DFT results

S at the coincidence interface of Ir(111) with bcc Ta(110), one solute atom per 0.77 nm², matched at 6:5 surface cells, rotated by 19.5°, Ta strained by 0.8% and -1.3%
functional: r²SCAN
remark: not checked against measurements; an idealized interface, with no sites tried inside the Ta
segregation energy from a substitutional site in bulk Ir (negative if bound) (most stable site): -1.58 eV

Ta at the coincidence interface of Ir(111) with Ti-terminated TiN(111), one solute atom per 1.02 nm², matched at 16:13 surface cells, rotated by 13.9°, TiN strained by 0.8% and 0.8%
functional: r²SCAN
remark: not checked against measurements; an idealized interface, with no sites tried inside the TiN
segregation energy from a substitutional site in bulk Ir (negative if bound) (most stable site): 0.20 eV

O at the Σ7 symmetric tilt GB with (321) boundary plane and [-111] rotation axis in fcc Ir, Γ = 1/0.83 atoms/nm²
functional: RPBE
remark: the same calculation in r2SCAN missed its lab check
segregation energy from a substitutional site in bulk Ir (negative if bound) (most stable site): -1.14 eV

Th at the coincidence interface of Ir(111) with O-terminated α-quartz SiO2(0001), one solute atom per 0.83 nm², matched at 13:4 surface cells, rotated by 13.9°, SiO2 strained by -0.4% and -0.4%
functional: r²SCAN
remark: not checked against measurements; an idealized interface, with no sites tried inside the SiO2; the partner has distorted
segregation energy from a substitutional site in bulk Ir (negative if bound) (most stable site): -8.01 eV